Simulation summary

NiCuAl4 (P3m1), -3% biaxial strain in the (10-10) plane, other dimensions held by r²SCAN => density of states within about 0.2 eV of the Fermi level 0.291 states/eV per atom, mean in-plane stress, positive in tension -10.28 GPa
Ruddlesden-Popper Ba$_2$ZrO$_4$ (I4/mmm), shear strain of +4.5% between the [001] and [100] directions by PBEsol+SOC (remark: doubtful) => electron effective mass 0.53 electron masses
TaW4MoC6 (P3m1) by GGA-PBEsol => volume 12.6 Å³ per atom
C$_6$H$_8$N$_2$Se$_2$ (P2$_1$/c) by r2SCAN+D3(BJ) => formation energy -0.04 eV per atom
ZrAuF6 (Fm-3m) by LDA => density of states within about 0.2 eV of the Fermi level 0.736 states/eV per atom
In3GaAl6As6Sb4 (C2), +2% uniaxial strain along [100], other dimensions held by HSE => calculated smallest direct gap 1.246 eV, energy relative to the unstrained cell 3.103 meV/atom, uniaxial stress, positive in tension 1.836 GPa
Li$_2$CsAsI$_6$ (R-3) by GGA-PBEsol => formation energy -1.08 eV per atom
Mn$_2$Fe$_3$Al$_4$ (P-3m1), at 4 GPa by LDA => calculated band gap 0.00 eV